Calculated properties

At the DFT-PBEsol level, the band of the Hf-O stretch of OH bonded to Hf (mixed with the torsion of OH bonded to Hf; one mode per cell) at the reacting site before the step OH* + MeSO3H → O3SMe* + H2O on OH-covered monoclinic HfO₂(-111) (2.3 terminal OH nm⁻², 2.3 bridging OH nm⁻²) (supercell cross-section 1.3 nm²) (remark: not checked against measurements; rough, from few k-points) shows an IR band intensity per simulation cell (sum over both field directions parallel to the surface) of 26 km/mol.
According to r2SCAN ΔSCF on r2SCAN+rVV10 geometries, a Cl atom (bonded to Ta; Cl-Ta 2.23 Å) of intact adsorbed TaCl5 on α-cristobalite SiO2(101) with 4.9 F per nm² (coverage 0.61 per nm²) (remark: its lab check passed, but had no case like this) has a Cl 2p3/2 core ionization energy (relative to the vacuum level of the surface with no adsorbate, calibrated using one experimental peak) of 206.10 eV.
At the HSE06 at r2SCAN's lattice level, the Hf_Ge-P_Ge complex in alpha-quartz germanium dioxide (P3₁21) (charge +1, C1 symmetry, local vibrational mode: the 3rd highest of 9, mainly a stretch of O-P) (remark: its lab check passed, but had no case like this) shows a harmonic wavenumber of 1094 cm⁻¹.
At the r2SCAN on HSE06 geometries level, Li on Al's site next to Sc on Al's site in wurtzite AlN (P63mc) (charge 0, spin 1, about Cs symmetry, nucleus: N with 2 Al at 1.83 Å, 1 Li at 1.96 Å and 1 Sc at 2.02 Å, 3.17 Å from the atom with the most spin) shows a quadrupolar coupling constant CQ for nitrogen-14 of -1.49 MHz and a ∫(ρ↑ − ρ↓) dV over the atom's Voronoi cell of 0.219 electrons.